MgCuInS3 [Cm, no. 8] / optPBE-vdW (remark: doubtful) / hole effective mass (harmonic mean over directions): 0.443 m0
Pt3Te5Se [R3] / r²SCAN+D3(BJ) / a-axis lattice constant: 6.915 angstrom / c: 15.75 angstrom / density: 9.948 g/cm^3 / mean distance to the closest neighbouring atom: 2.641 angstrom
Na2CdSnBr6 [R3, no. 146] / AM05 / electron effective mass: 0.63 m0
Cu2SiO4 [I-42d, no. 122], +1.6% biaxial strain in the (001) plane, other dimensions held / DFT (r2SCAN) / density of electronic states g(E) within roughly 0.4 eV on either side of the Fermi level: 0.388 states/eV per atom / spin polarization ratio near the Fermi energy: -81.24 % / maximum site-projected spin moment: 0.700 μ_B / E_strain: 5.811 meV/atom / mean in-plane stress (negative in compression): 5.080 GPa